At the r2SCAN+rVV10 level, polar orthorhombic (Pca21) ZrO2 with Ti on 6.25% of the cation sites ((001) film at 0% biaxial strain, one quasi-random Zr30Ti2O64 cell, single domain, axis 1 the long one and 3 along the polarization as counted from fluorite) (remark: not checked against measurements) shows an elastic stiffness constant C$_{11}$ of 313 GPa, an elastic stiffness constant C$_{22}$ of 367 GPa, an elastic stiffness constant C$_{33}$ of 362 GPa, an elastic stiffness constant C$_{23}$ of 109 GPa, an elastic stiffness constant C$_{13}$ of 77 GPa and an elastic stiffness constant C$_{12}$ of 110 GPa.
According to r2SCAN+rVV10//rev-vdW-DF2, CFO* dissociation to CO* + F* at the (111) surface of iridium (remark: the same calculation in rev-vdW-DF2 missed its lab check) has a forward activation barrier from the adsorbed reactant of 0.36 eV.
At the transition-state theory on ωB97M-V//PBE0-D3(BJ) level, the gas-phase reaction Nb(NtBu)(NEt2)3 → Nb(NtBu)(NHEt)(NEt2)2 + C2H4 (remark: not checked against measurements) shows a log10 k∞ (s⁻¹) at 200 °C of -16.9, a log10 k∞ (s⁻¹) at 300 °C of -11.6 and a log10 k∞ (s⁻¹) at 400 °C of -7.8.
According to HISS, F on O's site in amorphous In-Ga-Zn oxide (In:Ga:Zn = 1:3:6) (at an O site originally bonded to Ga at 1.83 Å, Zn at 1.94 Å, Zn at 1.94 Å, Zn at 2.40 Å, Fermi level at the conduction band minimum, against ½F2 and ½O2) (remark: a learned potential made the glass; not checked against measurements; one site in one model) has an E^f (q = +1) of -0.10 eV and an E^f (q = -1) of 0.41 eV.
According to rev-vdW-DF2, the fragmentation of surface-bound Co(cyclo[C(CHCH$_3$)CHCHCHCH]) into Co and cyclo[C(CHCH$_3$)CHCHCHCH] adsorbates on the (110) face of CoAl (Al/Co-terminated) (remark: the barrier may be far too high, as the path may not begin at the reactant's lowest pose) has a Co-C bond length in the transition state (breaking bond) of 2.36 Å, a magnitude of the imaginary vibrational wavenumber at the saddle point, slab kept rigid of 126 1/cm, a total net Bader charge of the adsorbed species in the TS geometry of -1.08 e and a zero-point energy correction to the forward activation energy of -0.04 eV.
At the HSE level, an O vacancy near the interfaces of HfO$_2$ over SiO$_2$ on Si(110) (in amorphous HfO$_2$, 1.5 Å from the first SiO$_2$/HfO$_2$ interface (interface 2), site coordinated by 3 Hf) (remark: one site in one model; shallow levels aren't counted; a lower structure may be missing) shows an energetically favored charge state with E$_F$ at the VBM of silicon of 2 e and a thermodynamically stable charge state for E$_F$ at the Si CBM of 0.00 e.
At the r2SCAN+rVV10 level, the reaction N-H* + SiMe2(C2H4CF3)(NMe2) → N-SiMe2(C2H4CF3)* + HNMe2 (SiMe2(C2H4CF3)(NMe2) = (dimethylamino)dimethyl(3,3,3-trifluoropropyl)silane) on amorphous Si$_3$N$_4$ with 4.3×10¹⁴ cm⁻² NH$_2$ and 4.3×10¹⁴ cm⁻² NH (1.16 nm² periodic slab model) (remark: not checked against measurements; its edge-sharing tetrahedra may be unusually reactive; one patch of a glass that a learned potential made; the slab has a lower form) shows an E(adsorbed products) − E(separated reactants) of -1.01 eV, an energy of the separated products relative to the separated reactants of -0.58 eV and a by-product desorption energy of 0.44 eV.
According to r²SCAN, the vacancy-antimony pair (VSi–SbSi) in Si (total magnetic moment 0 μB for q = +1 and 1 μB for q = 0) (remark: the spin is unsure; such values missed their lab check) has a ΔE$_{rel}$ at q = +1, initial geometry q = 0 of 0.07 eV, a Huang–Rhys S of the final charge state +1 after a vertical transition at the geometry of charge state 0 of 4.1, an effective vibrational quantum ħΩ at charge +1 along the generalized coordinate Q between charge states +1 and 0 of 17 meV, a ΔE$_{rel}$ at q = 0, initial geometry q = +1 of 0.08 eV, a Huang–Rhys S of the final charge state 0 after a vertical transition at the geometry of charge state +1 of 4.3 and an effective vibrational quantum ħΩ at charge 0 along the generalized coordinate Q between charge states +1 and 0 of 18 meV.
At the LAK on r2SCAN geometries level, a Zn atom (neighbours O at 1.95, 1.98, 1.99 and 2.00 Å; nearest metal Zn at 2.77 Å; 3.06 Å from the defect) at interstitial H (charge 0; as H on metal; nearest metals Zn at 1.7 Å, Zn at 1.7 Å, Zn at 2.5 Å, Zn at 2.9 Å and Zn at 3.0 Å) in a-InZnO (In:Zn = 1:5) (remark: a learned potential made the glass; the structure isn't a minimum in HSE06; this form is never the stable one in HSE06) shows an atomic s spin population ρ$_s$ in the PAW sphere of -0.002 electrons, a p-orbital spin population in the atom's PAW sphere of -0.002 electrons and an atomic d spin population ρ$_d$ within the PAW radius of 0.005 electrons.
According to r2SCAN+rVV10, the clean Pt(111) surface with adsorbed methanol (adsorbed as the whole molecule, 0.94 per square nanometre) has a slab deformation energy of 0.02 eV, an E$_{def}$(adsorbate) of 0.02 eV, an interaction energy of the deformed adsorbate and surface of -0.75 eV, a ΔE$_c$,nl on adsorption (nonlocal dispersion term) of -0.25 eV, a change in zero-point energy upon adsorption of 0.05 eV and a highest-frequency harmonic mode of the adsorbate of 3690 1/cm.
According to r2SCAN+rVV10, the reaction Si-C + H2O → Si-OH + H-C of one molecule with one Si-C bond in a-SiC:H with 42 at.% H (modeled as Si$_{40}$C$_{44}$H$_{60}$) (at one 1.86 Å bond picked as typical, with the attacked Si bonded to 1 H and 3 C, and the leaving C to 4 Si at angles of 95°, 104° and 109° to the bond, in the product) (remark: the glass is a bond-switching model) has a separation between the Si under attack and the departing C of 3.02 Å, a Si–O distance (attacked atom to the molecule's O) of 1.66 Å, a separation of the migrating hydrogen from the molecule-derived oxygen of 2.27 Å and a distance between the leaving C and the transferred H of 1.09 Å.
According to ωB97M-V/SMD//B3LYP-D4 with no outer waters, [MoO$_2$(HPO$_4$)(OH)(H$_2$O)$_2$]⁻(aq) (distorted octahedral, singlet, ligand bound by 1 phosphoryl O, protonated at phosphoryl O; ligand, in any protonation state: phosphate) has a Wiberg bond order from Mo to the ligand's phosphoryl O of 0.60, a min. WBI(Mo=O) of 1.72, a highest WBI among the Mo–oxo bonds of 1.74, a molybdenum–hydroxo Wiberg bond order (WBO) of 0.76, a lowest Mo–OH2 Wiberg bond index of 0.18 and a WBI_max(Mo–OH₂) of 0.19.